formula & symmetry & case & theory & remark & result \\
\hline
w-ZnO:Mg with Mg at 33.3% of cation sites & - & (0001) film at -1% biaxial strain, one quasi-random Zn32Mg16O48 cell & DFT-LDA & not checked against measurements & κ⊥ (static, perpendicular to c, fixed strain) 7.46; low-frequency dielectric constant for E ∥ c, clamped cell 8.23 \\
monolayer of GeSe isostructural with SnS & - & at -2% strain along the armchair axis with the other axis held, uniform polarization reversal at fixed lattice & r²SCAN+rVV10 & not checked against measurements; the gap closes away from the polar form, so it's sensitive to the k-mesh & energy barrier for polarization reversal 328.30 meV per 4-atom cell \\
4H-SiC & P6₃mc & Mo in an interstitial position, net spin 1 μB at charge +1 and 0 μB at charge 0 & r²SCAN + one-dimensional multiphonon theory with HSE06 coupling & other routes probably dominate; such values missed their lab check badly, and real capture can be far faster & direct multiphonon hole capture cross-section at 300 K, charge state 0 4e-23 cm² \\
reaction Al(CH2CHCH2)(N(CH3)2)* → Al(N(CH3)2)* + CH2CHCH2* on Al/Ir-terminated IrAl(110) & - & - & r²SCAN+rVV10//rev-vdW-DF2 & the same calculation in rev-vdW-DF2 missed its lab check & barrier height from the adsorbed reactant to the transition state 0.40 eV \\
amorphous Ga-Zn oxide (Ga:Zn = 1:1) & - & O atom (neighbours Ga at 1.85 Å (which has 3 O), Ga at 1.88 Å (4 O), Zn at 1.92 Å (3 O); 2.8 Å from the defect) at an O vacancy (charge 0; the missing O was bonded to 2 Ga and 2 Zn; nearest metals Zn at 1.7 Å, Ga at 1.8 Å, Ga at 1.8 Å, Zn at 2.6 Å and Zn at 3.1 Å) & r2SCAN meta-GGA & such values missed their lab check; a learned potential made the glass & ¹⁷O quadrupolar coupling constant C_Q 6.36 MHz; EFG asymmetry parameter η 0.46 \\
amorphous oxide with a metal composition of In:Ga:Zn = 1:2:1 & - & O atom (neighbours Ga at 1.91 Å (which has 4 O), Zn at 1.97 Å (5 O), Zn at 2.05 Å (4 O), Zn at 2.10 Å (4 O)), defect-free, quenched sample 2 & r2SCAN meta-GGA & not checked against measurements; a learned potential made the glass & O 1s binding energy shift in the initial-state approximation, relative to the O mean in the pristine film 0.33 eV \\
Pd₇P₃ & R3̄ & r2SCAN structure & LAK & - & (ρ₀λ)_a, constant mean free path 23.8 ×10⁻¹⁶ Ω m²; (ρ₀λ)_c, constant mean free path 19.0 ×10⁻¹⁶ Ω m²; ρ×λ figure of merit (constant mean free path, from the isotropic average of the conductivity tensor) 22.0 ×10⁻¹⁶ Ω m² \\
gas-phase dissociative electron attachment e⁻ + Te(iPr)2 → Te(iPr) + iPr⁻ & - & - & ωB97M-V//ωB97X-D3(BJ) & not checked against measurements; a structure keeps a stray imaginary mode & thermochemical threshold at 0 K 2.31 eV \\
amorphous InGaZnO₄ (a-InGaZnO₄) & - & O atom (bonded to 4 Zn; 3.28 Å from the defect) at an O vacancy (charge +2; the missing O was bonded to 1 In, 1 Ga and 1 Zn; nearest metals Zn at 2.3 Å, In at 2.6 Å, Ga at 2.7 Å, Zn at 3.2 Å and In at 3.4 Å) & HSE06 on r²SCAN geometries & such values missed their lab check; a learned potential made the glass & ¹⁷O quadrupolar coupling constant C_Q 2.53 MHz \\
*CH₃C(CH₂)N → *CH₃CN + *CH₂ on the Si-terminated (111) facet of CoSi₂ & - & - & harmonic transition-state theory on optB88-vdW//rev-vdW-DF2 & the same calculation in rev-vdW-DF2 missed its lab check on barriers & log10(k1/s⁻¹), forward step, T = 200 °C -4.2; log10(k1/s⁻¹), forward step, T = 300 °C -1.2; log10(k1/s⁻¹), forward step, T = 400 °C 1.0; log10(k_rev/s⁻¹) at 300 °C, per site at unit coverages 5.0 \\
ordered Hf₀.₅Zr₀.₅O₂ & P1̄ & Si replacing Hf, an ordered alloy & HSE06 hybrid DFT & - & minimum stable charge state -2 e \\
ZrO₂:Ba (Pca2₁, 3.12% cation-site substitution, 1.56% of O sites vacant for charge balance) & - & (001) film at +3% biaxial strain, one quasi-random Zr31BaO63 cell, uniform polarization reversal with oxygen crossing the cation planes, through Pbcm & r²SCAN+rVV10 & - & mean anion shift relative to the cation sublattice 0.763 Å; effective anion charge averaged over the switching path -2.11 e \\
Ti(OiPr)4 adsorbed on bare W(110) & - & coverage 0.67 per nm², intact & r²SCAN+rVV10 & - & minimum Ti-W distance between adsorbate Ti and surface W 2.66 Å; minimum O-W distance between adsorbate O and surface W 2.03 Å; maximum change in Ti–O bond length upon adsorption 0.306 Å; maximum change in C–O bond length upon adsorption 0.032 Å; maximum change in C–H bond length upon adsorption 0.016 Å \\
alpha-Al2O3 & R-3c & interstitial Ni, in its lowest form at each charge & DD-r²SCAN & the supercell may bias an open shell's anisotropy; not checked against measurements & min eig(Pij), elastic dipole tensor, q = +2, EF − E_VBM = 0 (positive for expansion) 7.9 eV; middle eigenvalue of the elastic dipole tensor, charge state +2, EF at the valence band maximum (positive for lattice expansion) 7.9 eV; maximum eigenvalue of the elastic dipole tensor Pij for q = +2 and EF = E_VBM (positive = expansive) 39.2 eV \\
baddeleyite-type HfO₂ & - & S replacing O, threefold O site, neutral, S relaxed off the site, 1e20 defects/cm³ & r²SCAN + T-matrix and Boltzmann transport & this method missed its lab check; the host's anharmonic force constants fit less well than usual & mean phonon-defect scattering rate τ⁻¹ at a frequency of 1.5 THz 2.2 ns⁻¹; mean phonon-defect scattering rate τ⁻¹ at a frequency of 2 THz 9.5 ns⁻¹; mean phonon-defect scattering rate τ⁻¹ at a frequency of 3 THz 54 ns⁻¹; mean phonon-defect scattering rate τ⁻¹ at a frequency of 4 THz 66 ns⁻¹; mean phonon-defect scattering rate τ⁻¹ at a frequency of 6 THz 100 ns⁻¹; mean phonon-defect scattering rate τ⁻¹ at a frequency of 8 THz 120 ns⁻¹ \\
EtOH adsorbed on bare monoclinic WO3(001) & - & coverage 0.92 per nm², intact & rev-vdW-DF2//r²SCAN+rVV10 & - & Ead (negative values indicate attraction to the surface) -1.25 eV \\
O-site vacancy in amorphous quaternary In–Ga–Zn–O, In:Ga:Zn = 2:1:3 & - & 162-atom sample no. 5 & r²SCAN + transition-state theory & a learned potential made the glass; not checked against measurements & common logarithm of the defect's effective diffusion coefficient in cm² s⁻¹, 100 °C, EF = EC, trapping at charge 0 included -21.0; common logarithm of the defect's effective diffusion coefficient in cm² s⁻¹, 200 °C, EF = EC, trapping at charge 0 included -16.9; common logarithm of the defect's effective diffusion coefficient in cm² s⁻¹, 300 °C, EF = EC, trapping at charge 0 included -14.2; common logarithm of the defect's effective diffusion coefficient in cm² s⁻¹, 400 °C, EF = EC, trapping at charge 0 included -12.4 \\
unpassivated silicon (100) in the p(2×2) tilted-dimer structure & - & C atom (bonded to H and 2 C, and to Si of the surface; one of 2 alike) of intact adsorbed benzotriazole, coverage 0.85 per nm² & r²SCAN on r²SCAN+rVV10 geometries & - & atoms-in-molecules (AIM) charge on C in the ground state -0.43 e; Bader charge of C with the core hole (hole charge included) -1.23 e; Bader electrons gained by the adsorbate upon core-hole creation (overestimates the charge transfer) 0.37; difference between the highest and lowest initial-state C 1s shifts of like atoms 0.16 eV \\
a-Al₂O₃/a-InGaZnO₄ interface with a nearby oxygen vacancy & - & 1.4 Å into the amorphous Al2O3 from interface 2, total charge +2, reaction: H in the O vacancy + H on a nearby anion → the vacancy + H2 & r2SCAN meta-GGA & one path at one site in one model; the start differs between HSE06 and r2SCAN; the end differs between HSE06 and r2SCAN; only H's modes are counted, with one too many at the saddle; not checked against measurements & ZPE correction to Ea,fwd with ordinary hydrogen (protium) -0.095 eV; zero-point energy of the transition state minus that of the reactant state, with deuterium -0.067 eV; ΔZPE‡_rev (H) 0.027 eV; ZPVE correction to the reverse reaction barrier with D 0.019 eV; ZPE(final state) − ZPE(initial state), H isotope -0.122 eV; zero-point energy correction to the reaction energy, with deuterium -0.086 eV \\
amorphous Si3N4 with 4.3 NH2 and 4.3 NH per nm² & - & Cl atom (bonded to Si; accepting an H bond from N) of intact adsorbed SiH2Cl2, coverage 0.86 per nm² & r²SCAN+rVV10 & one small patch, and a learned potential made the glass; the surface is metastable, as it has a lower form & d(Cl–Si) 2.22 Å; H···A contact length of the accepted hydrogen bond (D = N) 2.46 Å; vertical distance above the highest heavy atom of the adsorbate-free surface 1.1 Å \\
α-quartz SiO₂ & - & Hf–vacancy complex (Hf_Si–V_O), charge -1, spin 1/2, about C1 symmetry, nucleus: O with 2 Si at 1.61 to 1.62 Å, 3.5 Å from the atom with the most spin & HSE06 hybrid DFT & a lower, rearranged state exists & oxygen-17 hyperfine interaction tensor eigenvalue closest to zero -16.0 MHz; oxygen-17 hyperfine interaction tensor eigenvalue with the middle absolute value -16.1 MHz; largest-magnitude principal value of the ¹⁷O hyperfine tensor -19.2 MHz; core-polarization contribution to the ¹⁷O isotropic hyperfine coupling constant 0.39 MHz \\
zinc-blende CdS & F4̄3m & Hf replacing Cd & DD-RSH-CAM & a further charge may be stable & maximum stable charge state 2 e; minimum stable charge state 0.00 e \\
the gas-phase ion-pair formation e⁻ + W(C6H6)2 → W(C6H6)⁻ + C6H6⁺ + e⁻ & - & - & ωB97M-V//ωB97X-D3(BJ) & not checked against measurements; a ground state's spin is unsure & thermochemical threshold at 0 K 12.37 eV \\
wz-AlN:Mg,Zr with 8.33% Mg and 8.33% Zr as percentages of all cation sites & - & (0001) film at -3% biaxial strain, one quasi-random Al40Mg4Zr4N48 cell & r2SCAN meta-GGA & not checked against measurements & piezoelectrically stiffened longitudinal sound velocity along the c axis 10.50 km/s \\
dissociative (e,2e) ionization of gas-phase Ga(NCO) to Ga⁺ and neutral NCO & - & - & r²SCAN-D4//ωB97X-D3(BJ) & not checked against measurements & thermochemical threshold at 0 K 10.74 eV \\
gas-phase reaction NH3 + Si(OH)(OSiH3)3 → H2O + Si(NH2)(OSiH3)3 & - & second reactant: a molecular model of a lone silanol; surface modeled: silica & transition-state theory with Eckart tunneling on ωB97M-V//ωB97X-D3(BJ) & not checked against measurements & log10 k at 100 °C (high-pressure limit, k in cm³ molecule⁻¹ s⁻¹) -33.8; log10 k at 200 °C (high-pressure limit, k in cm³ molecule⁻¹ s⁻¹) -29.8; log10 k at 300 °C (high-pressure limit, k in cm³ molecule⁻¹ s⁻¹) -27.2; log10 k at 400 °C (high-pressure limit, k in cm³ molecule⁻¹ s⁻¹) -25.3 \\
cubic AlP & - & Si in an interstitial position, charge +2, no free-carrier scattering, 1e20 defects/cm³ & PBEsol (partly with r²SCAN force constants) + T-matrix and Boltzmann transport & the same calculation in r2SCAN missed its lab check on dopants that give free carriers; the defect's scattering is probably a little low & mean phonon-defect scattering rate τ⁻¹ at a frequency of 1 THz 0.62 ns⁻¹; mean phonon-defect scattering rate τ⁻¹ at a frequency of 1.5 THz 13 ns⁻¹; mean phonon-defect scattering rate τ⁻¹ at a frequency of 2 THz 420 ns⁻¹; mean phonon-defect scattering rate τ⁻¹ at a frequency of 3 THz 79 ns⁻¹; mean phonon-defect scattering rate τ⁻¹ at a frequency of 4 THz 110 ns⁻¹; mean phonon-defect scattering rate τ⁻¹ at a frequency of 6 THz 150 ns⁻¹ \\
O DB back-bonded to one Si near SiO₂/Si(001), structure model 4 & - & 7.4 Å into the amorphous SiO2 from interface 1 & r2SCAN meta-GGA & one site in one model; shallow levels aren't counted & q for all EF within the Si band gap -1 e \\
reaction CHCHC* → C2H2* + C* on Si-terminated hexagonal MoSi2(10-11) & - & - & rev-vdW-DF2 & this method missed its lab check; the saddle has no imaginary mode on a rigid slab; the barrier may be too low, as DFT didn't follow the whole path & barrier height from the adsorbed reactant to the transition state 1.75 eV \\
gaseous HfMe2 & - & name: dimethylhafnium & B2GP-PLYP-D3(BJ)//ωB97X-D3(BJ) & not checked against measurements; the spin-orbit correction may lower a closed shell slightly too much & VIE 6.57 eV; adiabatic ionisation potential (AIP) 6.34 eV; vertical first electron affinity 0.29 eV; EA (adiabatic) 0.35 eV \\
zinc-blende BN & - & Sb replacing B, charge +2 & DFT (PBEsol) & from a small supercell, whose images affect the defect strongly & Sb self-force constant (same in all directions) 52.8 eV/Å² \\
dissociative electron attachment to gas-phase CrOF yielding F⁻ and CrO & - & - & r²SCAN-D4//ωB97X-D3(BJ) & not checked against measurements & thermochemical threshold at 0 K 2.39 eV \\